amorphous SiO₂ with a surface OH density of 4.1 nm⁻², band of the O-H stretch of OH bonded to Si (one mode per cell) at the reacting site after the step O-H* + (O)2Hf(C5H5)(NMe2)* → (O)3Hf(C5H5)* + HNMe2 (earlier: HfCp(NMe2)3 binds at O-H and loses NMe2 as HNMe2, then the grafted group loses NMe2 as HNMe2 to another O-H), 1.5 nm² cell
functional: r2SCAN+rVV10
remark: such values missed their lab check in r2SCAN+rVV10; one small patch, and a learned potential made the glass; the product may have lower forms
harmonic vibrational frequency: 3820 cm⁻¹
Morse estimate of the anharmonic vibrational wave number: 3635 cm⁻¹
harmonic frequency ω of the deuterated analog (D for H): 2782 cm⁻¹